Computed values

Compound & Case & Functional & Remark & Result \\
\hline
aqueous [ScF2(H2O)4]⁺ & octahedral, singlet & ωB97M-V/SMD//B3LYP-D4 with no outer waters & - & IAO charge on Sc 1.50 e; average F ligand charge (IAO) -0.61 e; mean q$_{IAO}$ per H₂O ligand 0.18 e; IAO partial charge of the most positively charged hydrogen atom 0.444 e \\
aqueous [Sc(OH)$_{2}$(H$_{2}$O)$_{4}$]⁺ ion & S = 0 state in an octahedral environment & ωB97M-V/SMD//B3LYP-D4 with no outer waters & a structure keeps a stray imaginary mode & IAO charge on Sc 1.37 e; mean q$_{IAO}$ per H₂O ligand 0.17 e; IAO charge per coordinated OH group (avg.) -0.52 e; IAO partial charge of the most positively charged hydrogen atom 0.438 e \\